Relaxed structures from a DFT study of the etch step (*O)3Si(OSi(CH3)3) + HF(g) + NH3(g) → (*O)2SiF(OSi(CH3)3) + *OH + NH3(g) (HF breaking the Si-O back bond, with NH3 as the proton's relay) on amorphous SiO2 with 2.1 OSiMe3 and 2.1 OH per nm²

They can include metastable forms, forms that only their symmetry keeps from distorting, and reference structures, such as a clean host or a free molecule. Many lattices were held, and may come from another functional. Learned potentials proposed many of the starting structures, and made any amorphous part.

A slab (9 C, 1 F, 40 H, 1 N, 60 O and 32 Si atoms), relaxed in r2SCAN+rVV10 with the first 34 atoms held:
143
Lattice="12.0481 0 0 -0.1842 12.0409 0 0 0 30" pbc="T T F"
H 6.495 8.504 6
H 1.397 2.37 6.221
H 5.891 4.253 6.189
H 11.44 11.547 6.235
O 0.269 11.591 6.618
O 0.771 2.226 6.933
O 8.161 3.645 7.092
H 10.633 4.226 7.212
Si 6.606 3.958 7.436
Si 6.571 8.685 7.449
Si 0.771 0.764 7.654
O 7.192 10.182 7.744
H 2.94 4.14 7.884
Si 9.444 3.98 8.027
O 5.941 2.668 8.148
O 7.549 7.546 8.092
O 5.076 8.57 8.086
O 2.237 0.405 8.21
O 6.488 5.182 8.481
O 9.145 0.083 8.704
O 11.695 0.874 8.784
O 9.067 5.368 8.81
O 3.884 10.753 8.875
O 9.703 2.679 8.951
Si 7.654 6.183 8.968
Si 7.948 10.878 9.001
Si 3.326 0.06 9.346
Si 10.2 1.178 9.301
Si 4.285 9.267 9.312
O 8.806 9.659 9.647
O 2.968 8.441 9.835
O 6.863 11.426 10.101
O 5.329 9.28 10.562
O 2.308 11.819 10.685
Si 3.014 4.296 9.331
O 3.008 5.892 9.46
O 4.471 1.164 9.662
Si 5.365 2.515 9.667
O 4.385 3.748 9.991
O 1.806 3.592 10.157
O 7.32 6.418 10.536
Si 2.847 7.02 10.576
O 6.539 2.624 10.798
O 10.339 1.087 10.907
Si 9.201 9.48 11.215
O 1.403 6.782 11.283
O 10.679 10.023 11.509
O 11.738 3.253 11.564
O 4.134 7.027 11.578
Si 1.306 3.311 11.676
O 9.015 7.959 11.702
Si 7.098 11.471 11.713
O 9.052 3.162 11.792
Si 10.462 2.34 11.938
Si 4.962 8.401 11.908
Si 7.61 2.431 12.002
Si 7.663 7.094 11.954
Si 2.004 0.29 12.132
O 7.93 0.853 12.079
O 8.18 10.357 12.093
O 1.978 1.924 12.225
O 0.317 11.828 12.361
O 6.411 8 12.485
O 1.698 4.572 12.651
O 5.847 11.273 12.72
Si 1.167 6.116 12.753
Si 11.421 10.612 12.816
O 3.97 9.248 12.856
O 7.937 6.063 13.166
O 0.256 9.36 13.34
O 2.746 11.613 13.254
O 10.738 1.818 13.437
O 11.704 6.133 13.356
O 7.117 2.8 13.507
O 1.955 7.176 13.716
Si 3.368 10.278 13.948
O 10.4 11.254 13.926
Si 1.168 8.469 14.347
Si 5.964 11.24 14.374
Si 10.302 0.717 14.538
Si 8.243 6.487 14.714
Si 7.355 1.869 14.837
O 9.718 7.173 14.769
O 7.134 10.252 14.82
O 6.227 0.724 14.898
O 8.758 1.062 14.883
Si 11.217 6.58 14.864
H 7.099 8.493 14.904
O 2.292 9.493 14.88
O 4.541 10.722 14.94
H 2.146 0.848 15.151
H 4.217 3.126 15.161
O 7.167 7.582 15.281
H 4.875 4.745 15.444
O 0.125 7.813 15.399
H 7.867 10.356 15.576
H 7.787 4.405 15.687
O 8.26 5.255 15.723
H 1.594 2.4 15.784
O 11.097 0.868 15.922
C 4.504 3.84 15.938
O 11.341 5.347 15.875
C 1.835 1.367 16.061
O 7.158 2.839 16.115
H 9.7 9.653 16.238
H 0.032 10.237 16.166
H 3.598 4.116 16.487
N 8.925 10.174 16.64
H 2.699 1.392 16.731
H 7.148 7.797 16.828
Si 0.374 0.569 16.876
Si 5.798 3.144 17.076
C 0.333 10.764 17.073
H 9.308 11.018 17.054
H 4.942 0.807 17.157
H 10.254 2.978 17.346
H 1.354 10.453 17.307
H 8.518 9.595 17.374
Si 11.237 5.25 17.539
H 1.384 4.094 17.674
H 9.057 4.193 17.796
F 7.25 7.999 17.767
C 5.285 1.548 17.882
H 6.706 5.298 17.94
H 1.555 5.838 17.896
H 9.552 7.043 17.882
H 11.204 7.706 17.91
H 11.733 10.414 17.883
C 10.082 3.862 17.967
C 0.931 4.973 18.144
C 10.579 6.859 18.21
H 6.121 1.113 18.44
C 6.297 4.379 18.366
C 0.113 1.271 18.578
H 4.476 1.728 18.598
H 0.189 2.357 18.625
H 11.191 0.981 18.993
H 10.179 3.567 19.016
H 5.417 4.655 18.958
H 7.038 3.964 19.055
H 0.886 0.853 19.233
H 0.97 4.832 19.229
H 10.565 6.83 19.305

A slab (9 C, 1 F, 40 H, 1 N, 60 O and 32 Si atoms), relaxed in r2SCAN+rVV10 with the first 34 atoms held:
143
Lattice="12.0481 0 0 -0.1842 12.0409 0 0 0 30" pbc="T T F"
H 6.495 8.504 6
H 1.397 2.37 6.221
H 5.891 4.253 6.189
H 11.44 11.547 6.235
O 0.269 11.591 6.618
O 0.771 2.226 6.933
O 8.161 3.645 7.092
H 10.633 4.226 7.212
Si 6.606 3.958 7.436
Si 6.571 8.685 7.449
Si 0.771 0.764 7.654
O 7.192 10.182 7.744
H 2.94 4.14 7.884
Si 9.444 3.98 8.027
O 5.941 2.668 8.148
O 7.549 7.546 8.092
O 5.076 8.57 8.086
O 2.237 0.405 8.21
O 6.488 5.182 8.481
O 9.145 0.083 8.704
O 11.695 0.874 8.784
O 9.067 5.368 8.81
O 3.884 10.753 8.875
O 9.703 2.679 8.951
Si 7.654 6.183 8.968
Si 7.948 10.878 9.001
Si 3.326 0.06 9.346
Si 10.2 1.178 9.301
Si 4.285 9.267 9.312
O 8.806 9.659 9.647
O 2.968 8.441 9.835
O 6.863 11.426 10.101
O 5.329 9.28 10.562
O 2.308 11.819 10.685
Si 3.011 4.292 9.33
O 3.012 5.89 9.454
O 4.474 1.163 9.66
Si 5.364 2.516 9.667
O 4.385 3.75 9.995
O 1.806 3.577 10.145
O 7.317 6.432 10.53
Si 2.832 7.016 10.568
O 6.535 2.619 10.802
O 10.337 1.099 10.908
Si 9.21 9.476 11.21
O 1.393 6.769 11.269
O 10.689 10.021 11.478
O 11.743 3.266 11.564
O 4.132 7.019 11.57
Si 1.314 3.312 11.674
O 9.014 7.965 11.712
Si 7.104 11.476 11.702
O 9.043 3.165 11.801
Si 10.464 2.357 11.94
Si 4.964 8.396 11.905
Si 7.605 2.432 12.009
Si 7.675 7.079 11.962
Si 2.015 0.287 12.145
O 7.929 0.852 12.088
O 8.181 10.353 12.101
O 1.978 1.92 12.219
O 0.33 11.816 12.388
O 6.404 7.971 12.497
O 1.741 4.579 12.619
O 5.849 11.254 12.696
Si 1.183 6.114 12.758
O 3.965 9.238 12.847
Si 11.399 10.615 12.807
O 7.982 6.014 13.122
H 4.576 5.622 13.253
O 2.78 11.619 13.261
O 10.735 1.837 13.436
O 11.735 6.096 13.38
O 0.193 9.367 13.386
O 7.074 2.785 13.509
O 1.957 7.234 13.66
O 10.284 11.264 13.819
Si 3.364 10.263 13.95
H 5.402 4.499 14.106
N 4.829 5.335 14.196
Si 5.958 11.21 14.341
Si 1.144 8.471 14.357
H 8.007 10.306 14.366
Si 10.29 0.716 14.508
H 5.425 6.068 14.579
Si 8.314 6.297 14.71
Si 7.326 1.855 14.844
O 9.748 7.052 14.799
O 7.161 10.229 14.832
O 6.231 0.676 14.875
O 8.752 1.086 14.89
Si 11.269 6.514 14.91
O 2.268 9.509 14.876
O 4.58 10.639 14.935
H 3.581 5.2 15.037
H 7.1 8.167 15.181
O 7.141 7.216 15.359
O 0.142 7.782 15.418
O 8.478 4.92 15.496
F 2.75 5.142 15.603
O 11.188 0.75 15.828
H 7.786 4.291 15.758
O 11.444 5.284 15.898
H 3.906 2.704 16.043
O 7.043 2.796 16.119
H 10.552 9.664 16.142
H 4.372 1.104 16.657
H 9.105 10.49 16.747
H 1.333 10.986 16.663
C 4.32 2.167 16.902
H 0.42 2.613 16.856
H 1.78 3.732 17.01
C 10.161 10.281 16.955
H 5.364 5.228 17.065
Si 11.126 11.856 17.21
Si 5.962 2.853 17.421
C 0.834 3.424 17.461
Si 11.74 4.881 17.483
C 0.883 11.537 17.493
H 1.614 0.437 17.606
H 3.605 2.293 17.722
H 9.601 3.664 17.732
C 5.842 4.65 17.862
H 1.455 6.556 17.863
H 10.194 9.673 17.866
H 6.824 5.089 18.061
H 9.432 5.346 18.239
C 10.098 4.478 18.268
C 0.492 6.331 18.333
H 11.921 7.232 18.281
H 9.505 1.001 18.393
H 1.037 10.945 18.401
H 6.901 0.815 18.466
H 1.029 3.043 18.469
C 10.55 0.765 18.614
H 11.071 1.705 18.805
C 6.708 1.843 18.79
H 5.229 4.777 18.759
H 7.649 2.274 19.143
H 10.222 4.178 19.313
H 0.672 6.108 19.39
H 10.569 0.172 19.533
H 6.023 1.793 19.643

A slab (9 C, 1 F, 37 H, 60 O and 32 Si atoms), relaxed in r2SCAN+rVV10 with the first 34 atoms held:
139
Lattice="12.0481 0 0 -0.1842 12.0409 0 0 0 30" pbc="T T F"
H 6.495 8.504 6
H 1.397 2.37 6.221
H 5.891 4.253 6.189
H 11.44 11.547 6.235
O 0.269 11.591 6.618
O 0.771 2.226 6.933
O 8.161 3.645 7.092
H 10.633 4.226 7.212
Si 6.606 3.958 7.436
Si 6.571 8.685 7.449
Si 0.771 0.764 7.654
O 7.192 10.182 7.744
H 2.94 4.14 7.884
Si 9.444 3.98 8.027
O 5.941 2.668 8.148
O 7.549 7.546 8.092
O 5.076 8.57 8.086
O 2.237 0.405 8.21
O 6.488 5.182 8.481
O 9.145 0.083 8.704
O 11.695 0.874 8.784
O 9.067 5.368 8.81
O 3.884 10.753 8.875
O 9.703 2.679 8.951
Si 7.654 6.183 8.968
Si 7.948 10.878 9.001
Si 3.326 0.06 9.346
Si 10.2 1.178 9.301
Si 4.285 9.267 9.312
O 8.806 9.659 9.647
O 2.968 8.441 9.835
O 6.863 11.426 10.101
O 5.329 9.28 10.562
O 2.308 11.819 10.685
Si 2.986 4.283 9.337
O 2.891 5.871 9.508
O 4.456 1.173 9.653
Si 5.343 2.524 9.655
O 4.383 3.773 9.976
O 1.816 3.517 10.153
O 7.385 6.424 10.552
Si 2.902 7.029 10.604
O 6.505 2.595 10.785
O 10.269 1.051 10.908
Si 9.201 9.507 11.209
O 11.697 3.158 11.436
O 1.549 6.973 11.452
O 4.271 6.965 11.487
O 10.648 10.119 11.486
O 8.984 3.161 11.736
Si 1.244 3.27 11.655
O 9.098 7.977 11.706
Si 7.065 11.462 11.708
Si 10.394 2.347 11.892
Si 5.036 8.35 11.888
Si 7.562 2.419 11.992
Si 7.758 7.078 11.979
Si 1.991 0.26 12.149
O 7.883 0.837 12.119
O 8.13 10.323 12.103
O 1.938 1.9 12.248
O 11.313 5.911 12.35
H 10.728 6.679 12.37
O 0.31 11.797 12.45
O 6.483 7.964 12.497
O 1.498 4.585 12.603
Si 0.842 6.094 12.619
O 5.797 11.239 12.689
O 3.987 9.123 12.838
Si 11.292 10.673 12.864
O 8.176 6.085 13.172
O 2.751 11.527 13.226
O 10.641 1.906 13.415
O 7.029 2.807 13.473
O -0.095 9.354 13.51
Si 3.313 10.149 13.894
O 10.181 11.361 13.851
O 1.124 6.975 13.963
Si 5.869 11.22 14.34
Si 10.203 0.82 14.519
H 4.193 3.147 14.484
Si 0.827 8.48 14.512
H 7.959 10.421 14.48
H 4.958 4.739 14.583
O 2.188 9.335 14.718
O 6.131 0.706 14.845
Si 7.225 1.897 14.823
Si 8.468 6.329 14.771
O 8.668 1.164 14.935
O 9.887 7.134 14.945
O 7.085 10.274 14.866
O 4.497 10.592 14.905
C 4.421 3.978 15.159
H 7.106 8.104 15.186
O 7.251 7.179 15.431
H 3.468 4.414 15.476
O 8.663 4.944 15.555
H 7.947 4.315 15.747
O 11.154 0.91 15.792
O 0.021 8.32 15.9
O 6.917 2.876 16.071
Si 10.807 7.368 16.27
Si 5.412 3.424 16.632
F 11.394 5.971 16.732
H 4.34 1.202 16.846
H 6.303 5.649 17.249
Si 11.123 0.747 17.447
H 9.429 10.824 17.44
H 1.508 0.306 17.522
C 4.581 2.023 17.526
O 9.987 8.04 17.46
H 0.4 10.838 17.49
H 8.684 0.286 17.591
H 10.2 3.006 17.82
C 5.788 4.837 17.772
H 11.959 3.038 17.868
H 6.947 7.966 17.934
C 9.415 11.816 17.904
C 0.427 11.851 17.905
H 3.648 2.368 17.984
C 11.081 2.458 18.168
H 4.858 5.246 18.179
H 5.216 1.627 18.324
H 8.761 5.382 18.299
H 6.41 4.519 18.613
H 7.524 9.514 18.566
C 7.493 8.437 18.756
Si 9.206 7.736 18.897
H 9.357 11.671 18.988
H 0.534 11.761 18.99
C 9.19 5.895 19.165
H 11.05 2.432 19.262
H 10.202 5.506 19.306
H 6.925 8.275 19.678
H 8.598 5.627 20.046
H 10.249 9.668 20.04
C 10.179 8.594 20.232
H 11.197 8.199 20.295
H 9.708 8.46 21.211

A slab (9 C, 1 F, 37 H, 60 O and 32 Si atoms), relaxed in r2SCAN+rVV10 with the first 34 atoms held:
139
Lattice="12.0481 0 0 -0.1842 12.0409 0 0 0 30" pbc="T T F"
H 6.495 8.504 6
H 1.397 2.37 6.221
H 5.891 4.253 6.189
H 11.44 11.547 6.235
O 0.269 11.591 6.618
O 0.771 2.226 6.933
O 8.161 3.645 7.092
H 10.633 4.226 7.212
Si 6.606 3.958 7.436
Si 6.571 8.685 7.449
Si 0.771 0.764 7.654
O 7.192 10.182 7.744
H 2.94 4.14 7.884
Si 9.444 3.98 8.027
O 5.941 2.668 8.148
O 7.549 7.546 8.092
O 5.076 8.57 8.086
O 2.237 0.405 8.21
O 6.488 5.182 8.481
O 9.145 0.083 8.704
O 11.695 0.874 8.784
O 9.067 5.368 8.81
O 3.884 10.753 8.875
O 9.703 2.679 8.951
Si 7.654 6.183 8.968
Si 7.948 10.878 9.001
Si 3.326 0.06 9.346
Si 10.2 1.178 9.301
Si 4.285 9.267 9.312
O 8.806 9.659 9.647
O 2.968 8.441 9.835
O 6.863 11.426 10.101
O 5.329 9.28 10.562
O 2.308 11.819 10.685
Si 2.979 4.279 9.338
O 2.887 5.867 9.508
O 4.461 1.171 9.655
Si 5.344 2.524 9.656
O 4.371 3.763 9.981
O 1.795 3.514 10.147
O 7.382 6.406 10.553
Si 2.897 7.028 10.603
O 6.518 2.614 10.777
O 10.302 1.063 10.907
Si 9.196 9.502 11.211
O 1.539 6.955 11.445
O 11.685 3.224 11.493
O 4.262 6.966 11.488
O 10.645 10.117 11.481
Si 1.26 3.273 11.664
O 9.07 7.985 11.689
Si 7.07 11.471 11.707
O 9.005 3.163 11.762
Si 10.408 2.331 11.916
H 10.955 5.293 11.915
Si 5.037 8.347 11.888
Si 7.566 2.428 11.991
Si 7.762 7.074 11.979
Si 1.984 0.248 12.148
O 7.899 0.849 12.095
O 8.134 10.337 12.107
O 1.925 1.891 12.243
O 0.301 11.796 12.438
O 11.321 5.978 12.483
O 6.477 7.951 12.5
O 1.562 4.58 12.602
Si 0.873 6.083 12.641
O 5.8 11.265 12.688
O 3.992 9.128 12.837
Si 11.297 10.657 12.857
O 8.176 6.073 13.168
O 2.74 11.519 13.228
O 10.671 1.878 13.428
O 7.021 2.805 13.468
O -0.062 9.356 13.499
Si 3.312 10.145 13.9
O 10.19 11.339 13.853
O 1.15 6.97 13.971
Si 5.866 11.23 14.34
H 7.94 10.382 14.43
Si 10.202 0.79 14.526
Si 0.834 8.475 14.513
H 4.18 3.157 14.626
H 4.917 4.763 14.738
O 2.199 9.324 14.73
Si 7.227 1.896 14.818
Si 8.482 6.308 14.765
O 6.123 0.715 14.854
O 8.662 1.149 14.9
O 7.08 10.282 14.861
O 4.494 10.602 14.904
O 9.86 7.163 14.98
H 7.065 8.022 15.21
C 4.421 3.975 15.314
O 7.229 7.098 15.443
O 8.719 4.909 15.518
H 7.999 4.291 15.731
H 3.473 4.382 15.683
O 11.116 0.87 15.827
O 0.02 8.326 15.895
O 6.96 2.872 16.075
Si 10.793 7.4 16.287
Si 5.487 3.405 16.727
F 11.37 6.005 16.773
H 4.431 1.177 16.966
H 6.406 5.621 17.318
H 8.529 0.243 17.508
Si 10.946 0.833 17.484
O 9.997 8.101 17.479
H 9.36 10.831 17.478
C 4.722 1.984 17.645
H 9.836 3.029 17.611
H 1.336 0.57 17.813
H 11.576 3.214 17.777
H 0.334 11.043 17.782
C 5.921 4.804 17.861
C 9.267 11.839 17.895
H 6.973 7.928 17.979
C 0.44 0.034 18.14
C 10.729 2.584 18.062
H 3.826 2.314 18.18
H 5.015 5.209 18.324
H 5.415 1.569 18.383
H 8.885 5.421 18.417
H 7.473 9.509 18.59
H 6.588 4.477 18.664
C 7.498 8.435 18.793
Si 9.243 7.813 18.931
H 9.153 11.738 18.98
H 10.616 2.641 19.15
H 0.446 0.009 19.234
C 9.295 5.983 19.262
H 10.322 5.636 19.412
H 6.943 8.253 19.719
H 10.24 9.813 19.999
H 8.715 5.724 20.154
C 10.198 8.744 20.228
H 11.227 8.378 20.294
H 9.74 8.631 21.216

A slab (9 C, 1 F, 37 H, 60 O and 32 Si atoms), relaxed in r2SCAN+rVV10 with the first 34 atoms held:
139
Lattice="12.0481 0 0 -0.1842 12.0409 0 0 0 30" pbc="T T F"
H 6.495 8.504 6
H 1.397 2.37 6.221
H 5.891 4.253 6.189
H 11.44 11.547 6.235
O 0.269 11.591 6.618
O 0.771 2.226 6.933
O 8.161 3.645 7.092
H 10.633 4.226 7.212
Si 6.606 3.958 7.436
Si 6.571 8.685 7.449
Si 0.771 0.764 7.654
O 7.192 10.182 7.744
H 2.94 4.14 7.884
Si 9.444 3.98 8.027
O 5.941 2.668 8.148
O 7.549 7.546 8.092
O 5.076 8.57 8.086
O 2.237 0.405 8.21
O 6.488 5.182 8.481
O 9.145 0.083 8.704
O 11.695 0.874 8.784
O 9.067 5.368 8.81
O 3.884 10.753 8.875
O 9.703 2.679 8.951
Si 7.654 6.183 8.968
Si 7.948 10.878 9.001
Si 3.326 0.06 9.346
Si 10.2 1.178 9.301
Si 4.285 9.267 9.312
O 8.806 9.659 9.647
O 2.968 8.441 9.835
O 6.863 11.426 10.101
O 5.329 9.28 10.562
O 2.308 11.819 10.685
Si 3.003 4.29 9.331
O 2.964 5.883 9.469
O 4.46 1.167 9.652
Si 5.346 2.517 9.654
O 4.386 3.761 9.983
O 1.816 3.559 10.153
O 7.38 6.423 10.553
Si 2.901 7.02 10.582
O 6.512 2.585 10.779
O 10.274 1.057 10.909
Si 9.197 9.504 11.212
O 11.697 3.17 11.419
O 1.506 6.913 11.354
O 4.239 6.977 11.513
O 10.646 10.108 11.506
Si 1.243 3.284 11.648
O 8.986 3.169 11.724
O 9.087 7.975 11.709
Si 7.068 11.468 11.708
Si 10.397 2.36 11.885
Si 5.022 8.359 11.893
Si 7.568 2.421 11.986
Si 7.744 7.078 11.983
Si 1.986 0.269 12.145
O 7.895 0.84 12.12
O 8.127 10.324 12.104
O 1.935 1.909 12.23
O 11.305 5.915 12.396
H 10.723 6.686 12.38
O 0.306 11.804 12.447
O 6.468 7.964 12.498
O 1.495 4.585 12.613
Si 0.845 6.095 12.589
O 5.798 11.254 12.688
O 3.981 9.148 12.84
Si 11.281 10.692 12.877
O 8.156 6.09 13.182
O 2.748 11.55 13.23
O 10.643 1.936 13.412
O 7.034 2.818 13.462
O -0.107 9.393 13.566
O 10.164 11.396 13.847
O 1.201 7.031 13.873
Si 3.317 10.176 13.901
H 4.338 3.489 14.249
Si 5.876 11.24 14.339
Si 10.203 0.856 14.521
H 5.17 5.025 14.54
Si 0.854 8.489 14.501
H 7.965 10.43 14.475
O 2.192 9.371 14.738
O 6.143 0.724 14.842
Si 7.224 1.926 14.823
Si 8.456 6.332 14.782
O 9.883 7.126 14.95
O 7.091 10.293 14.865
O 4.503 10.617 14.907
O 8.675 1.211 14.957
C 4.547 4.253 15.005
H 7.104 8.111 15.211
H 3.591 4.716 15.275
O 7.248 7.185 15.447
O 8.665 4.942 15.557
O 11.17 0.943 15.786
H 7.948 4.322 15.774
O 0.068 8.198 15.883
O 6.877 2.917 16.052
F 11.718 5.64 16.054
Si 10.991 7.048 16.136
H 4.106 1.404 16.499
Si 5.366 3.541 16.514
H 10.184 10.131 16.631
H 1.056 11.005 16.906
C 4.359 2.161 17.246
H 8.868 11.173 17.199
Si 11.248 0.297 17.318
H 1.651 0.602 17.436
H 6.36 5.644 17.363
C 9.907 10.879 17.382
O 10.357 7.239 17.586
C 0.775 11.811 17.592
H 3.424 2.563 17.651
C 5.726 4.852 17.772
H 4.891 1.665 18.063
H 4.789 5.316 18.097
H 9.697 1.946 18.301
H 11.365 2.521 18.389
H 9.207 4.568 18.406
H 9.941 10.379 18.354
C 10.729 1.637 18.498
H 0.282 5.044 18.601
H 0.925 11.44 18.611
H 6.217 4.432 18.654
Si 10.453 6.574 19.106
C 9.13 5.28 19.234
H 8.14 5.742 19.182
H 0.882 6.592 19.207
C 0.1 5.837 19.332
H 10.787 1.306 19.54
H 9.196 8.438 20.128
H 9.195 4.721 20.173
H 10.94 8.728 20.224
H 0.211 5.405 20.331
C 10.164 7.961 20.309
H 10.168 7.596 21.34

A slab (9 C, 1 F, 37 H, 60 O and 32 Si atoms), relaxed in r2SCAN+rVV10 with the first 34 atoms held:
139
Lattice="12.0481 0 0 -0.1842 12.0409 0 0 0 30" pbc="T T F"
H 6.495 8.504 6
H 1.397 2.37 6.221
H 5.891 4.253 6.189
H 11.44 11.547 6.235
O 0.269 11.591 6.618
O 0.771 2.226 6.933
O 8.161 3.645 7.092
H 10.633 4.226 7.212
Si 6.606 3.958 7.436
Si 6.571 8.685 7.449
Si 0.771 0.764 7.654
O 7.192 10.182 7.744
H 2.94 4.14 7.884
Si 9.444 3.98 8.027
O 5.941 2.668 8.148
O 7.549 7.546 8.092
O 5.076 8.57 8.086
O 2.237 0.405 8.21
O 6.488 5.182 8.481
O 9.145 0.083 8.704
O 11.695 0.874 8.784
O 9.067 5.368 8.81
O 3.884 10.753 8.875
O 9.703 2.679 8.951
Si 7.654 6.183 8.968
Si 7.948 10.878 9.001
Si 3.326 0.06 9.346
Si 10.2 1.178 9.301
Si 4.285 9.267 9.312
O 8.806 9.659 9.647
O 2.968 8.441 9.835
O 6.863 11.426 10.101
O 5.329 9.28 10.562
O 2.308 11.819 10.685
Si 2.985 4.282 9.337
O 2.888 5.87 9.51
O 4.456 1.173 9.653
Si 5.342 2.524 9.654
O 4.382 3.773 9.976
O 1.815 3.515 10.153
O 7.385 6.424 10.552
Si 2.902 7.029 10.604
O 6.509 2.596 10.78
O 10.27 1.051 10.908
Si 9.2 9.507 11.209
O 11.698 3.155 11.44
O 1.552 6.975 11.456
O 4.274 6.964 11.484
O 10.646 10.121 11.486
O 8.986 3.158 11.744
Si 1.245 3.269 11.655
O 9.099 7.977 11.706
Si 7.064 11.462 11.708
Si 10.396 2.343 11.897
Si 5.037 8.349 11.887
Si 7.561 2.418 11.989
Si 7.759 7.078 11.979
Si 1.992 0.26 12.149
O 7.883 0.837 12.118
O 8.129 10.323 12.104
O 1.941 1.9 12.248
O 11.314 5.911 12.346
H 10.73 6.679 12.366
O 0.31 11.798 12.45
O 6.484 7.963 12.498
O 1.5 4.585 12.602
Si 0.843 6.094 12.619
O 5.796 11.24 12.689
O 3.987 9.12 12.837
Si 11.292 10.674 12.864
O 8.177 6.082 13.17
O 2.75 11.524 13.225
O 10.647 1.901 13.419
O 7.018 2.807 13.465
O -0.092 9.354 13.506
Si 3.313 10.146 13.893
O 10.184 11.36 13.856
O 1.12 6.972 13.966
Si 5.866 11.221 14.341
H 4.328 3.527 14.377
Si 10.197 0.818 14.524
Si 0.826 8.479 14.511
H 7.957 10.42 14.477
H 5.181 5.05 14.678
O 2.189 9.331 14.717
O 6.123 0.708 14.843
Si 7.217 1.899 14.816
Si 8.474 6.321 14.768
O 8.659 1.166 14.921
O 9.887 7.138 14.94
O 7.085 10.279 14.869
O 4.496 10.589 14.904
C 4.57 4.27 15.144
H 7.101 8.081 15.193
O 7.252 7.157 15.438
H 3.629 4.732 15.46
O 8.685 4.934 15.546
H 7.973 4.301 15.738
O 11.126 0.905 15.815
O 0.018 8.328 15.899
O 6.919 2.884 16.062
Si 10.79 7.399 16.272
H 4.184 1.378 16.589
Si 5.439 3.513 16.603
F 11.357 6.011 16.782
C 4.451 2.124 17.342
H 6.434 5.625 17.409
O 9.95 8.106 17.427
H 9.205 10.979 17.418
Si 11.014 0.808 17.474
H 8.549 0.489 17.587
H 0.237 10.862 17.602
H 10.167 3.111 17.745
H 1.375 0.304 17.757
H 3.524 2.514 17.776
H 11.924 3.08 17.842
C 5.879 4.798 17.864
H 6.932 8.05 17.915
C 9.246 11.963 17.899
C 0.25 11.865 18.043
H 5.005 1.618 18.138
C 11.017 2.543 18.137
H 4.97 5.219 18.305
H 8.781 5.463 18.369
H 7.478 9.602 18.562
H 6.483 4.38 18.674
C 7.468 8.524 18.743
Si 9.191 7.846 18.884
H 9.169 11.802 18.98
H 0.254 11.748 19.132
H 10.956 2.556 19.229
C 9.194 6.016 19.219
H 10.211 5.646 19.384
H 6.9 8.343 19.661
H 10.251 9.823 19.926
H 8.596 5.773 20.102
H 11.196 8.364 20.238
C 10.178 8.76 20.171
H 9.72 8.674 21.162

A slab (9 C, 1 F, 37 H, 60 O and 32 Si atoms), relaxed in r2SCAN+rVV10 with the first 34 atoms held:
139
Lattice="12.0481 0 0 -0.1842 12.0409 0 0 0 30" pbc="T T F"
H 6.495 8.504 6
H 1.397 2.37 6.221
H 5.891 4.253 6.189
H 11.44 11.547 6.235
O 0.269 11.591 6.618
O 0.771 2.226 6.933
O 8.161 3.645 7.092
H 10.633 4.226 7.212
Si 6.606 3.958 7.436
Si 6.571 8.685 7.449
Si 0.771 0.764 7.654
O 7.192 10.182 7.744
H 2.94 4.14 7.884
Si 9.444 3.98 8.027
O 5.941 2.668 8.148
O 7.549 7.546 8.092
O 5.076 8.57 8.086
O 2.237 0.405 8.21
O 6.488 5.182 8.481
O 9.145 0.083 8.704
O 11.695 0.874 8.784
O 9.067 5.368 8.81
O 3.884 10.753 8.875
O 9.703 2.679 8.951
Si 7.654 6.183 8.968
Si 7.948 10.878 9.001
Si 3.326 0.06 9.346
Si 10.2 1.178 9.301
Si 4.285 9.267 9.312
O 8.806 9.659 9.647
O 2.968 8.441 9.835
O 6.863 11.426 10.101
O 5.329 9.28 10.562
O 2.308 11.819 10.685
Si 2.979 4.279 9.337
O 2.888 5.868 9.507
O 4.461 1.171 9.655
Si 5.344 2.524 9.656
O 4.371 3.763 9.981
O 1.796 3.515 10.148
O 7.382 6.407 10.552
Si 2.897 7.028 10.603
O 6.515 2.611 10.78
O 10.301 1.063 10.907
Si 9.197 9.503 11.211
O 1.539 6.955 11.444
O 11.685 3.224 11.49
O 4.263 6.965 11.488
O 10.643 10.12 11.485
Si 1.26 3.273 11.664
O 9.07 7.985 11.688
Si 7.069 11.47 11.707
O 9.002 3.164 11.755
Si 10.406 2.334 11.913
H 10.953 5.296 11.911
Si 5.037 8.347 11.888
Si 7.567 2.426 11.992
Si 7.762 7.074 11.978
Si 1.983 0.248 12.148
O 7.899 0.847 12.099
O 8.134 10.336 12.107
O 1.925 1.891 12.243
O 0.3 11.798 12.44
O 11.319 5.98 12.479
O 6.477 7.952 12.499
O 1.56 4.581 12.603
Si 0.871 6.084 12.64
O 5.799 11.259 12.686
O 3.99 9.126 12.838
Si 11.294 10.662 12.862
O 8.176 6.072 13.165
O 2.74 11.518 13.227
O 10.663 1.885 13.426
O 7.03 2.803 13.472
O -0.067 9.361 13.505
Si 3.311 10.143 13.9
O 10.189 11.347 13.859
O 1.146 6.973 13.97
Si 5.868 11.223 14.337
H 7.941 10.375 14.428
Si 10.208 0.8 14.532
Si 0.83 8.476 14.515
H 4.179 3.074 14.551
H 4.891 4.692 14.645
O 2.196 9.324 14.731
O 6.134 0.706 14.85
Si 7.23 1.894 14.823
Si 8.474 6.309 14.763
O 8.671 1.159 14.922
O 7.08 10.27 14.855
O 4.495 10.599 14.903
O 9.857 7.156 14.983
C 4.392 3.909 15.227
H 7.063 8.033 15.191
O 7.223 7.11 15.431
O 8.696 4.91 15.522
H 3.431 4.31 15.565
H 7.973 4.297 15.735
O 11.143 0.893 15.816
O 0.015 8.321 15.897
O 6.933 2.87 16.075
Si 10.797 7.383 16.287
Si 5.432 3.383 16.676
F 11.383 5.983 16.745
H 4.398 1.144 16.919
H 6.284 5.629 17.258
Si 11.066 0.782 17.476
O 10.01 8.065 17.496
H 9.443 10.804 17.464
H 8.646 0.235 17.581
C 4.665 1.961 17.595
H 0.446 10.961 17.604
H 1.465 0.48 17.657
H 10.009 2.994 17.777
H 11.762 3.132 17.84
C 5.803 4.809 17.799
H 6.952 7.976 17.871
C 9.388 11.8 17.917
C 0.398 11.978 18.008
H 3.755 2.287 18.108
C 10.918 2.507 18.148
H 4.873 5.199 18.227
H 8.763 5.379 18.213
H 5.348 1.563 18.352
H 6.453 4.511 18.626
H 7.497 9.503 18.575
C 7.469 8.42 18.726
Si 9.18 7.719 18.895
H 9.314 11.665 19.001
C 9.154 5.871 19.109
H 0.463 11.906 19.098
H 10.876 2.51 19.242
H 10.161 5.479 19.28
H 6.874 8.222 19.623
H 8.528 5.579 19.958
H 10.183 9.611 20.139
C 10.107 8.53 20.29
H 11.122 8.132 20.372
H 9.604 8.362 21.248
